* ScAgGe in #189, (10-10) facet, film thickness 3.9 Å: r²SCAN density of states within about 0.2 eV of the Fermi energy 0.877 states/eV per atom
* Mg3Cd, (0001)-oriented film, approximately 10 Å thick, with Au on the outermost Cd sites: WC (remark: doubtful) density of states within about 0.2 eV of the Fermi energy 0.394 states/eV per atom